Computed values

1. monoclinic Ba₂InSbSe₅ [P2₁], bromine atom occupying a selenium lattice site (next to 1 In and 2 Sb), substitution level 1/20: PBEsol (remark: doubtful) ΔE_sub -0.18 eV
2. tetragonal intermetallic Pt₂PdAl [P4/mbm], iridium atom occupying a platinum lattice site, substitution level 1/16: HSE06 ΔE_sub 0.52 eV
3. orthorhombic barium gold copper arsenide (Ba₂Au₃CuAs₄) [C222], cadmium atom occupying a gold lattice site (5-fold site), substitution level 1/9: r2SCAN ΔE_sub 0.18 eV
4. NaLiBa2H6 [P4/mmm], Ca substituting for Na, 1 in 4: HSE06 (remark: doubtful: it includes the strain energy of another functional's geometry) ΔE_sub 0.35 eV
5. CaPd6As4 [P-6m2], Si substituting for As (9-fold site), 1 in 12: PBEsol ΔE_sub -1.08 eV
6. Heusler TiCu₂Al, rhenium atom occupying a copper lattice site, substitution level 1/16: r2SCAN ΔE_sub 0.03 eV
7. tetragonal intermetallic Ti₃InAl₂ [P4/mmm], molybdenum atom occupying a titanium lattice site (next to 8 Al and 4 Ti), substitution level 1/12: TM (remark: doubtful: it includes the strain energy of another functional's geometry) ΔE_sub 0.45 eV
8. tetragonal cadmium mercury zinc sulfide (CdHg₂ZnS₄) [I-42m], boron atom occupying a zinc lattice site, substitution level 1/4: LDA (remark: doubtful: it includes the strain energy of another functional's geometry) ΔE_sub 1.88 eV
9. rhombohedral scandium zirconium oxide (ScZr₃O) [R-3m], tungsten atom occupying a zirconium lattice site, substitution level 1/21: r2SCAN ΔE_sub 2.11 eV
10. kesterite Cu₂ZnGeS₄ [I-4], platinum atom occupying a germanium lattice site, substitution level 1/4: HSE06 (remark: doubtful: it includes the strain energy of another functional's geometry) ΔE_sub 2.61 eV
11. orthorhombic strontium copper oxide (SrCu₂O₃) [Cmmm], tantalum atom occupying a strontium lattice site, substitution level 1/6: r²SCAN+rVV10 (remark: doubtful: it includes the strain energy of another functional's geometry) ΔE_sub 1.26 eV
12. trigonal intermetallic Mg₂Y₃Al [P-3m1], cadmium atom occupying a magnesium lattice site, substitution level 1/12: optPBE-vdW (remark: doubtful: it includes the strain energy of another functional's geometry) ΔE_sub -0.52 eV